| Formula | Space group | Theory | Binding energy of a hydrogen-like donor [meV] | Orbital radius of a hydrogen-like donor [Å] | Static permittivity that screens a point charge |
|---|---|---|---|---|---|
| Ba2Nb4O18Ti3 | P2_1/c | r²SCAN | 19.7 | 8.3 | 42.8 |
| tetragonal Na3PS4 | P-421c | r²SCAN | 142.7 | 5.8 | 9.6 |
| Be2O7SiY2 | P-42_1m | r²SCAN | 134.2 | 5.2 | 10.7 |
| CdHgMg2S4 | I-42m | PBEsol | 29.6 | 25.3 | 9.6 |
| MgZnGeS4 | I-4 | r²SCAN | 71.8 | 13.0 | 7.8 |
| HgMg2Se3 | Cc | r²SCAN+rVV10 | 27.9 | 26.0 | 10.0 |
| ordered Hg0.25Cd0.75S | P-43m | r²SCAN+rVV10 | 13.3 | 47.5 | 11.4 |
| AgGaO4Zn2 | I-42m | r²SCAN | 29.0 | 25.0 | 9.9 |
| BeCdSe2 | I-42d | r²SCAN+rVV10 | 31.4 | 24.6 | 9.3 |
| Li2ZnSnSe4 | Pc | r²SCAN+rVV10 | 74.8 | 12.2 | 8.0 |
| CuPt-ordered Ga0.5Al0.5As | - | r²SCAN | 9.3 | 65.5 | 11.8 |
| CdZn3Te4 | P-43m | r²SCAN+rVV10 | 14.3 | 48.0 | 10.5 |
| CdMg2S2Se | Cmc2_1 | r²SCAN+rVV10 | 70.4 | 14.1 | 7.3 |
| cubic double perovskite AlNbO6Sr2 | - | r²SCAN | 57.8 | 4.67 | 25.7 |
| Ba2BiInS5 | Cmc21 | r²SCAN | 11.8 | 25.7 | 24.2 |
| Ba3SrSnO6 | R-3c | r²SCAN | 27.9 | 15.3 | 16.6 |
| Ga2GeO5 | Pnnm | r²SCAN | 74.8 | 11.2 | 8.6 |
| chalcopyrite AlCuS2 | I-42d | r²SCAN | 99.5 | 9.0 | 7.9 |
| Sr3As4 | Fdd2 | r²SCAN+rVV10 | 26.1 | 17.7 | 15.5 |
| Ca6Se8Zr | Fm-3m | r²SCAN+rVV10 | 118.5 | 5.15 | 12.1 |
| SSc2Se2 | Fddd | r²SCAN+rVV10 | 19.5 | 17.5 | 20.4 |
| chalcopyrite As2GeMg | - | r²SCAN+rVV10 | 10.4 | 57.9 | 12.0 |
| AgAlIn4Se8 | P2 | r²SCAN+rVV10 | 19.3 | 35.3 | 10.6 |
| AlCdCuTe3 | I-42d | r²SCAN+rVV10 | 15.9 | 43.5 | 10.4 |
| As2BaP | C2/m | r²SCAN | 30.8 | 15.4 | 15.1 |
| GaO6Y3 | Cmc2_1 | r²SCAN | 48.3 | 11.0 | 13.5 |
| CaGeO5Zr | P-1 | r²SCAN | 46.1 | 9.8 | 15.7 |
| AgZn2InS4 | I-4 | r²SCAN | 30.1 | 26.0 | 9.2 |
| ordered InSb0.5P0.5 | I-42d | r²SCAN+rVV10 | 2.3 | 205.2 | 15.1 |
| Mg2S3Zn | Cmc2_1 | r²SCAN+rVV10 | 82.4 | 12.66 | 6.9 |
| AsPSnZn | I2_12_12_1 | r²SCAN | 4.0 | 126.6 | 14.2 |
| HfO4Sn | P2/c | r²SCAN | 35.5 | 12.3 | 16.1 |